DFT results

At the r²SCAN+rVV10 level, MoO2Cl2 adsorbed on a full inhibitor layer of chlorotrimethylsilane (bound by SiMe3Cl → SiC3H9* + Cl*; 2.0 per nm²) on bare Mo(110) (1.54 nm² cell) (remark: the inhibitors move aside, over an unknown barrier) shows a d_min(O_molecule–Mo_surface) of 2.06 Å, a min. d(Mo···Mo) between adsorbate and surface of 2.57 Å, a vertical distance of the precursor's Mo above the undisturbed layer's highest heavy atom of -1.4 Å and a net charge of the adsorbed molecule by Bader charge analysis of -2.05 e.